Within PET-OMat-S (machine-learned potential), orthorhombic Al1 As1 P1 Tl1 (space group Pmn2₁, no. 31) is found to have a lowest zone-centre optic mode frequency (negative when imaginary) of 16.64 cm-1.
YAl2N3 (space group Immm) was studied in DFT-PBEsol, where its lowest zone-centre optic mode frequency (negative when imaginary) equals -209.9 cm-1.
Within DFT-PBEsol, hexagonal Mg3 S2 Se1 (space group P6̄m2, no. 187) is found to have a lowest zone-centre optic mode frequency (negative when imaginary) of 59.69 cm-1, a mean clamped-ion dielectric constant of 6.047, a long-wavelength refractive index n∞ averaged over polarisation directions of 2.459 and a linear birefringence (e-ray index minus o-ray index) of 0.086.
tetragonal Al2 O6 Pb1 Zr1 (space group P4/mmm, no. 123) was studied in MACE-MPA-0+D3(BJ) (machine-learned potential), where its lowest zone-centre optic mode frequency (negative when imaginary) equals -223.4 cm-1.
tetragonal C1 N2 Nb2 Ta1 (space group I4mm, no. 107) was studied in SevenNet-l3i5 (machine-learned potential), where its lowest zone-centre optic mode frequency (negative when imaginary) equals 82.18 cm-1.
Within MACE-MPA-0 (machine-learned potential), tetragonal Al2 Nb1 Ni1 (space group I4̄m2, no. 119) is found to have a lowest zone-centre optic mode frequency (negative when imaginary) of 123.2 cm-1.
Within Stillinger-Weber (force field), trigonal S2 Se1 Zn3 (space group P3m1, no. 156) is found to have a lowest zone-centre optic mode frequency (negative when imaginary) of 78.95 cm-1.
Within DFT-r2SCAN, rhombohedral Al2 Ga1 In1 O6 (space group R3, no. 146) ((0001) in-plane biaxial strain of +3%) is found to have a lowest zone-centre optic mode frequency (negative when imaginary) of 155.4 cm-1, a mean clamped-ion dielectric constant of 3.797, a long-wavelength refractive index n∞ averaged over polarisation directions of 1.948 and a linear birefringence (e-ray index minus o-ray index) of -0.068.
HfZrN2 (space group P4/mmm) was studied in SevenNet-l3i5 (machine-learned potential), where its lowest zone-centre optic mode frequency (negative when imaginary) equals 140.2 cm-1.
Within PBE+D3(BJ), trigonal S4 Sn1 Ti1 (space group P3̄m1, no. 164) ((0001) in-plane biaxial strain of +1.6%) is found to have a lowest zone-centre optic mode frequency (negative when imaginary) of 32.03 cm-1.
SnGe2Si2 (space group R3m) was studied in DFT-PBE, where its lowest zone-centre optic mode frequency (negative when imaginary) equals 43.08 cm-1.
Within MACE-MPA-0 (machine-learned potential), tetragonal Ca1 O6 Pb1 Zr2 (space group I4̄2m, no. 121) is found to have a lowest zone-centre optic mode frequency (negative when imaginary) of -131.8 cm-1.
hexagonal Al1 Cu1 (space group P6̄m2, no. 187) was studied in EAM (force field), where its lowest zone-centre optic mode frequency (negative when imaginary) equals 158.6 cm-1.
trigonal Hg1 S2 Zn1 (space group P3m1, no. 156) (+3% uniaxial strain parallel to [112̄0]) was studied in DFT-PBEsol, where its lowest zone-centre optic mode frequency (negative when imaginary) equals 37.14 cm-1.
rhombohedral Ga1 In1 Se2 (space group R3m, no. 160) (+3% biaxial strain parallel to (0001), zero out-of-plane strain) was studied in PBE+D3(BJ), where its lowest zone-centre optic mode frequency (negative when imaginary) equals 45.54 cm-1.
rhombohedral Cl1 N1 Pb1 Sn1 (space group R3m, no. 160) was studied in PET-MAD-S 1.6 (machine-learned potential), where its lowest zone-centre optic mode frequency (negative when imaginary) equals 50.51 cm-1.